First-principles data

Y2O2Te [I4/mmm, No. 139], neutral Va_Te defect, calculated in a cell of 25 atoms
functional: GGA-PBEsol
calculated largest spacing between adjacent energy levels near the Fermi level: 1.687 eV
calculated energy separation between the highest filled and lowest empty states: 0.042 eV

B3 AgBr
functional: GGA-PBE
remark: doubtful
mean electronic dielectric constant ε_∞: 4.562
isotropically averaged refractive index n(λ → ∞): 2.136
lab value: AgBr (Fm-3m): refractive index 2.313 (at 496 nm, 299 K); AgBr (NaCl type, Fm-3m): electronic permittivity 4.62